Calculated properties

cubic ordered AlSb₀.₇₅As₀.₂₅ [P4̄3m] by HSE06 (remark: doubtful: it includes the strain energy of another functional's geometry) => energy of mixing from AlSb and AlAs in the F-43m structure 27.95 meV/atom